DFT results

According to r2SCAN+rVV10, Ti2AlC MAX phase in P6_3/mmc has an electronic DOS in a window of about ±0.4 eV centered on the Fermi energy of 0.365 states/eV per atom.
According to r2SCAN, a neutral In-on-Sc antisite (InSc) (site 2 of 2) in Y2Sc5InN8 in P4/mmm (supercell size: 32 atoms, reference: pure elements) has a defect formation enthalpy ΔHf of 4.6 eV.
According to optB86b-vdW, H on the O site (HO) (5-fold site) in 6H-Ba4Ta2O9 in P6_3/m (1 of 18 replaced) has a net spin magnetization integrated over the cell of 1 μ_B and a highest spin magnetic moment among all atomic sites of 0.244 μ_B.
According to PBEsol, kotulskite (PdTe) in P63/mmc has an electronic DOS in a window of about ±0.2 eV centered on the Fermi energy of 0.474 states/eV per atom and a Fermi-surface average of vF of 6.016 10⁵ m/s.